Computed values

Q: What does HLE17 give for MgCdPb4S2Se4 (Cm)?
A: The reciprocal of the direction-averaged inverse hole effective mass is 0.603 m_0.

Task: estimate the PBEsol result for SrHgO2 (strontium mercury oxide) (P6_3/mmc) (on the lattice of CaHgO2).
Answer: wavenumber of the lowest-lying optical phonon at the Brillouin zone centre (negative if imaginary) -47.08 cm^-1, one-third of the trace of the high-frequency dielectric tensor 4.252 and mean long-wavelength refractive index 2.062